Crystal, Symmetry, Case, Theory, Remark, ⁶⁹Ga quadrupolar coupling constant CQ [MHz], Site spin magnetisation (Voronoi-cell integration) [electrons]
monoclinic Ga2O3, -, "v_{Ga}–F_{O} complex, charge +1, spin 3/2, on the Ga site with 4 O at a mean 1.84 Å and the O site with 3 Ga at a mean 1.91 Å, about Cs symmetry, nucleus: Ga with 4 O at 1.82 to 1.87 Å, 1.87 Å from the atom with the most spin, mean of 2 alike", DD-PBE0 on HSE06 geometries, the ground state is unsure, -20.3, -0.006
wurtzite GaN, -, "v_{Ga}–B_{Ga} complex, charge -2, spin 1/2, about C1 symmetry, nucleus: Ga with 4 N at 1.93 to 1.99 Å, 4.36 Å from the atom with the most spin", PBEsol on HSE06 geometries, -, 6.11, 0.011
monoclinic InGaZnO4, P2/m, "v_{In} center, Ga and Zn ordered in rows, charge -2, spin 1/2, on the In site with 6 O at a mean 2.19 Å, about Cs symmetry, nucleus: Ga with 5 O at 1.86 to 2.21 Å, 4.62 Å from the atom with the most spin, mean of 2 alike", r²SCAN on HSE06 geometries, -, -10.4, 0.000